First-principles data

compound & space group & method & result \\
\hline
Y2Ag2SeSTe2 & Cm & r2SCAN & D_calc 5.942 g/cc; mean NN distance 2.792 angstrom; mean separation ⟨d⟩ between selenium and its 7 closest neighbors 3.037 angstrom; mean separation ⟨d⟩ between sulfur and its 7 closest neighbors 3.038 angstrom \\
Ca4CuAg3Co2O4S4 & C222 & PBEsol & D_calc 5.360 g/cc; mean NN distance 2.326 angstrom; cell length a 5.401 angstrom; cell parameter along the b axis 18.21 angstrom; cell parameter along the c axis 5.401 angstrom; mean separation ⟨d⟩ between copper and its 8 closest neighbors 2.624 angstrom \\
Ti2TaNbCo4Al4 & Cm & r2SCAN & D_calc 7.166 g/cc; mean NN distance 2.481 angstrom; cell length a 5.858 angstrom; cell parameter along the b axis 8.508 angstrom; cell parameter along the c axis 6.793 angstrom; angle β between the conventional lattice vectors a and c 102.4 deg \\
Sc2Y2As2BiSb & Pm & r2SCAN & D_calc 6.125 g/cc; mean NN distance 2.864 angstrom; mean separation ⟨d⟩ between antimony and its 6 closest neighbors 3.016 angstrom; mean separation ⟨d⟩ between bismuth and its 6 closest neighbors 3.038 angstrom \\